{"formula": "diamond cubic silicon", "sg": "Fd-3m, #227", "case": "Sb-C pair (Sb_{Si}–C_{Si}), charge 0, spin 1/2, about C3v symmetry, nucleus: Si with 4 Si at 2.35 to 2.37 Å, 5.63 Å from the atom with the most spin, mean of 3 alike", "xc": "HSE06", "remark": "the isotropic part lacks core polarization", "isotropic ²⁹Si hyperfine coupling a [MHz]": -20.4, "axial ²⁹Si hyperfine coupling b (A∥ = a + 2b) [MHz]": -0.86}
{"formula": "4H-silicon carbide", "case": "O-F pair (Oᵢ–F_{C}), 4H polytype, charge 0, spin 1/2, on the quasi-cubic site of C, about Cs symmetry, nucleus: Si with 4 C at 1.89 to 1.91 Å, 3.15 Å from the atom with the most spin", "xc": "PBEsol on HSE06 geometries", "remark": "probably depends on the cell's size; the isotropic part lacks core polarization", "isotropic ²⁹Si hyperfine coupling a [MHz]": -99.7, "axial ²⁹Si hyperfine coupling b (A∥ = a + 2b) [MHz]": -0.64}